DFT results

[HSEsol] cubic Zr₆Ta₂Ir₅Ag₃Sn₆Ge₂ (space group #217): ΔE_f = -0.70 eV atom⁻¹